Calculated properties

first transition state (TS1) for aqueous Al-O scission in the Al2O3 model cluster Al(OH)F(H2O)-OAl(OH)2(H2O) by HF in the presence of H3O⁺, 3 further explicit waters, etchant at 1 mol/L, its parts already together, a path on which the metal first binds the new group; at this point: Al-F forms | B3LYP-D4/C-PCM | Al-O distance (bond to the leaving group): 1.814 Å | magnitude of the imaginary frequency: 119 cm-1 | Al-F distance (forming bond): 2.617 Å | angle between the forming bond and the bond to the leaving group: 79 degrees